We ran r2SCAN+rVV10 on CaRuO4 (I41/a) (+1% biaxial strain in the (001) plane, other dimensions held) and found that its calculated band gap is 0.7 eV.
When CoPt8 (I4/mmm) is calculated with HSEsol, the calculated band gap is 0.0 eV.
When LaRhP (I41md) (-2.4% uniaxial strain along [110], other dimensions held) is calculated with HSE, the calculated band gap is 0.0 eV. As measured, unstrained LaRhP (I41md) has a band gap of 0 eV (a metal, no gap).
We ran r²SCAN on Ge5SSeTe3 (Cm) (-1% biaxial strain in the (001) plane) and found that its calculated band gap is 0.6 eV.
When Sc3In3Al2N8 (P2/m) (-2% uniaxial strain along [010]) is calculated with HSE, the calculated band gap is 3.1 eV.
We ran LAK on Li2HgSnSeTe3 (Cm) (+2.4% uniaxial strain along [010]) and found that its calculated band gap is 0.9 eV.
We ran MS-PBEl on PdAuNiSn2 (P3m1) (-0.5% biaxial strain in the (10-10) plane) and found that its calculated band gap is 0.0 eV.
When Al5As2Sb3 (R3m) is calculated with GW (G0W0 from r2SCAN), the calculated band gap is 1.4 eV.
We ran BEEF-vdW on Hf2V2C3N (Pmmm) (on the lattice of Hf2Ta2C3N) and found that its calculated band gap is 0.0 eV.
When YGaAl3N5 (Imm2) (+1% biaxial strain in the (100) plane) is calculated with HSE, the calculated band gap is 3.2 eV.
When Zr2ZnIn (P4/mmm) is calculated with OFR2, the calculated band gap is 0.0 eV.
When ZrTaAl (Imma) is calculated with r²SCAN, the calculated band gap is 0.0 eV.
When ZrSnO4 (I41/a) is calculated with DSH, the calculated band gap is 5.9 eV.
When HfV5 (Cmmm) is calculated with GGA-PBEsol, the calculated band gap is 0.0 eV.
We ran HSE12s on Ti3Ga (P63/mmc) (on the lattice of Ti3Sn) and found that its calculated band gap is 0.0 eV.
When LaNiBi (F-43m) (+2.4% shear strain between [001] and [110]) is calculated with HSE, the calculated band gap is 0.5 eV.
We ran HISS on ordered Sn0.5Ge0.5O (P4/nmm) (-1% uniaxial strain along [100]) and found that its calculated band gap is 1.5 eV.
When Pb2H2O2ClBr (P3m1) is calculated with r²SCAN, the calculated band gap is 3.4 eV.
We ran HSE12 on SnSi4C3Ge2 (Cm) (remark: doubtful) and found that its calculated band gap is 0.2 eV.
When K2BrClF2 (I4mm) is calculated with HSE, the calculated band gap is 3.8 eV.
We ran DD-r2SCANH+SOC on β-hafnium molybdate (C2/c) (+2% biaxial strain in the (001) plane, other dimensions held) and found that its calculated band gap is 5.3 eV.
We ran HSE on Li4ZnN2 (R-3m) and found that its calculated band gap is 2.0 eV.
When Pb3Se4 (C2/m) is calculated with HSE, the calculated band gap is 0.0 eV.
We ran DD-RSH-CAM on AgInGeO4 (I-4) and found that its calculated band gap is 3.8 eV.
We ran GW (G0W0 from r2SCAN) on Hf3S2Se3Te (Cm) and found that its calculated band gap is 0.8 eV.
We ran optB86b-vdW on ordered ZrS0.25Se1.75 (P3m1) and found that its calculated band gap is 0.3 eV.
We ran HISS on Hg2Mg3S3Te2 (R3m) and found that its calculated band gap is 0.7 eV.
When BeZnSe2 (P3m1) (-3% uniaxial strain along [0001]) is calculated with TASK, the calculated band gap is 4.0 eV.
When Zr2PdAl3 (R-3m) is calculated with PBEsol+DMFT, the calculated band gap is 0.0 eV.
We ran HSE on ZnPd2Cu (Fm-3m) (on the lattice of MgPd2Cu) and found that its calculated band gap is 0.0 eV.
We ran optPBE-vdW on ordered PbS0.5Te0.5 (I-42d) and found that its calculated band gap is 0.7 eV.
We ran HSE on Cd2HfO4 (C2/m) (+1.5% biaxial strain in the (001) plane) and found that its calculated band gap is 3.1 eV.